Formula  Case  Theory  Remark  Result
amorphous In-Ga-Zn oxide (In:Ga:Zn = 2:2:1)  In atom (bonded to 5 O; to 6 O without the defect; 3.58 Å from the defect) at interstitial H (charge -1; as H on metal; nearest metals Zn at 1.6 Å, In at 2.3 Å, In at 2.6 Å, Ga at 3.4 Å and In at 3.6 Å)  r2SCAN  such values missed their lab check, which had only other elements; a learned potential made the glass; usually not the lowest form at this charge  ¹¹⁵In NQCC (C_Q) 321 MHz; EFG tensor asymmetry 0.55
low-density amorphous structure of InGaZnO₄ at 5.53 grams per cubic centimetre  In atom (bonded to 6 O at 2.05 to 2.35 Å), defect-free quenched configuration #5  HSE06 on r2SCAN geometries  such values missed their lab check, which had only other elements; a learned potential made the glass  ¹¹⁵In NQCC (C_Q) -157 MHz
a-In-Zn-O (cation ratio In:Zn = 2:1)  In atom (bonded to 4 O; 3.08 Å from the defect) at an O vacancy holding two H (charge 0; as two H on metals; the missing O was bonded to 4 In; nearest metals In at 2.1 Å, In at 2.2 Å, In at 2.7 Å, In at 3.0 Å and In at 3.5 Å)  r2SCAN  such values missed their lab check, which had only other elements; a learned potential made the glass; the structure isn't a minimum in HSE06  ¹¹⁵In NQCC (C_Q) -232 MHz; EFG tensor asymmetry 0.12
a-In-Zn-O (cation ratio In:Zn = 1:1)  In atom (bonded to 6 O; to 5 O without the defect; 2.91 Å from the defect) at an O vacancy (charge +2; the missing O was bonded to 2 In and 1 Zn; nearest metals In at 2.1 Å, Zn at 2.2 Å, In at 2.3 Å, Zn at 2.9 Å and In at 2.9 Å)  HSE06 on r2SCAN geometries  such values missed their lab check, which had only other elements; a learned potential made the glass  ¹¹⁵In NQCC (C_Q) -211 MHz
amorphous multicomponent oxide with In, Ga and Zn cations in a mole ratio of 1:1:4  In atom (bonded to 5 O; 3.75 Å from the defect) at interstitial H (charge -1; as a hydroxyl; nearest metals Zn at 2.3 Å, In at 2.6 Å, Ga at 2.7 Å, In at 2.8 Å and Ga at 2.8 Å)  r2SCAN  such values missed their lab check, which had only other elements; a learned potential made the glass; it may ionize in a larger cell; metals trap two of the electrons, and in HSE06 such forms are almost never as stable as charge +1  ¹¹⁵In NQCC (C_Q) -222 MHz; EFG tensor asymmetry 0.59
amorphous multicomponent oxide with In, Ga and Zn cations in a mole ratio of 3:1:1  In atom (bonded to 5 O; 3.64 Å from the defect) at interstitial H (charge -1; as a hydroxyl; nearest metals In at 2.7 Å, In at 2.7 Å, In at 3.0 Å, In at 3.3 Å and In at 3.5 Å)  LAK on r2SCAN geometries  such values missed their lab check, which had only other elements; a learned potential made the glass; it may ionize in a larger cell; metals trap two of the electrons, and in HSE06 such forms are almost never as stable as charge +1  ¹¹⁵In NQCC (C_Q) 256 MHz
amorphous In-Ga oxide (In:Ga = 1:2)  In atom (bonded to 6 O; 3.98 Å from the defect) at interstitial H (charge +1; as a hydroxyl; nearest metals Ga at 2.3 Å, In at 2.5 Å, Ga at 2.7 Å, Ga at 2.8 Å and In at 3.1 Å)  LAK on r2SCAN geometries  such values missed their lab check, which had only other elements; a learned potential made the glass  ¹¹⁵In NQCC (C_Q) -357 MHz
a-In-Ga-O (cation ratio In:Ga = 1:1)  In atom (bonded to 7 O at 2.09 to 2.53 Å), defect-free quenched configuration #4  LAK on r2SCAN geometries  such values missed their lab check, which had only other elements; a learned potential made the glass  ¹¹⁵In NQCC (C_Q) -184 MHz
amorphous In-Ga-Zn oxide (In:Ga:Zn = 5:1:3)  In atom (bonded to 6 O; 3.46 Å from the defect) at interstitial H (charge -1; as H on metal; nearest metals Zn at 1.7 Å, In at 2.0 Å, In at 3.0 Å, Zn at 3.1 Å and In at 3.5 Å)  r2SCAN  such values missed their lab check, which had only other elements; a learned potential made the glass; usually not the lowest form at this charge  ¹¹⁵In NQCC (C_Q) -139 MHz; EFG tensor asymmetry 0.33
amorphous In2O3  In atom (bonded to 6 O at 2.03 to 2.36 Å), defect-free, quenched sample 2  r2SCAN  such values missed their lab check, which had only other elements; a learned potential made the glass  ¹¹⁵In NQCC (C_Q) 176 MHz; EFG tensor asymmetry 0.65
amorphous multicomponent oxide with In, Ga and Zn cations in a mole ratio of 4:2:3  In atom (bonded to 6 O at 2.13 to 2.41 Å), defect-free quenched configuration #6  LAK on r2SCAN geometries  such values missed their lab check, which had only other elements; a learned potential made the glass  ¹¹⁵In NQCC (C_Q) 157 MHz
amorphous multicomponent oxide with In, Ga and Zn cations in a mole ratio of 5:1:6  In atom (bonded to 5 O; 3.74 Å from the defect) at an O vacancy (charge 0; the missing O was bonded to 1 In, 1 Ga and 1 Zn; nearest metals Zn at 1.5 Å, Ga at 1.7 Å, In at 2.7 Å, Zn at 3.2 Å and Zn at 3.4 Å)  HSE06 on r2SCAN geometries  such values missed their lab check, which had only other elements; a learned potential made the glass; it may ionize in a larger cell  ¹¹⁵In NQCC (C_Q) -267 MHz
amorphous In-Ga-Zn oxide (In:Ga:Zn = 10:1:1)  In atom (bonded to 4 O at 2.01 to 2.06 Å), defect-free, quenched sample 4  r2SCAN with semicore states  such values missed their lab check, which had only other elements; a learned potential made the glass; the sign means little, as η is near 1  ¹¹⁵In NQCC (C_Q) 92 MHz
amorphous multicomponent oxide with In, Ga and Zn cations in a mole ratio of 2:1:1  In atom (bonded to 6 O; 2.87 Å from the defect) at an O vacancy (charge +2; the missing O was bonded to 4 In; nearest metals In at 2.1 Å, In at 2.2 Å, In at 2.6 Å, In at 2.9 Å and In at 3.5 Å)  r2SCAN  such values missed their lab check, which had only other elements; a learned potential made the glass; the sign means little, as η is near 1  ¹¹⁵In NQCC (C_Q) -319 MHz; EFG tensor asymmetry 0.97
amorphous multicomponent oxide with In, Ga and Zn cations in a mole ratio of 4:1:1  In atom (bonded to 5 O; 3.45 Å from the defect) at an O vacancy holding one H (charge -1; as H on metal; the missing O was bonded to 4 In; nearest metals In at 1.8 Å, In at 2.0 Å, In at 2.6 Å, In at 2.8 Å and In at 3.4 Å)  LAK on r2SCAN geometries  such values missed their lab check, which had only other elements; a learned potential made the glass; it may ionize in a larger cell; metals trap two of the electrons, and in HSE06 such forms are almost never as stable as charge +1  ¹¹⁵In NQCC (C_Q) 282 MHz
amorphous In-Ga oxide (In:Ga = 3:1)  In atom (neighbours O at 2.07, 2.07, 2.12, 2.18 and 2.34 Å; nearest metal In at 3.08 Å; 3.35 Å from the defect) at interstitial H (charge +1; as a hydroxyl; nearest metals Ga at 2.3 Å, In at 2.6 Å, In at 2.8 Å, In at 3.0 Å and In at 3.0 Å)  HSE06 on r2SCAN geometries  such values missed their lab check, which had only other elements; a learned potential made the glass  ¹¹⁵In NQCC (C_Q) -186 MHz; EFG tensor asymmetry 0.54
a-In-Zn-O (cation ratio In:Zn = 5:1)  In atom (bonded to 6 O; 3.52 Å from the defect) at interstitial H (charge +1; as a hydroxyl; nearest metals In at 2.4 Å, Zn at 2.5 Å, In at 2.6 Å, Zn at 2.9 Å and In at 3.2 Å)  HSE06 on r2SCAN geometries  such values missed their lab check, which had only other elements; a learned potential made the glass  ¹¹⁵In NQCC (C_Q) 274 MHz
amorphous In-Ga-Zn oxide (In:Ga:Zn = 3:1:2)  In atom (bonded to 6 O; 3.94 Å from the defect) at interstitial H (charge -1; as a hydroxyl; nearest metals Zn at 2.3 Å, Ga at 2.4 Å, Zn at 2.7 Å, In at 2.8 Å and Ga at 2.8 Å)  LAK on r2SCAN geometries  such values missed their lab check, which had only other elements; a learned potential made the glass; it may ionize in a larger cell; metals trap two of the electrons, and in HSE06 such forms are almost never as stable as charge +1; includes a lasting rearrangement of the glass  ¹¹⁵In NQCC (C_Q) -189 MHz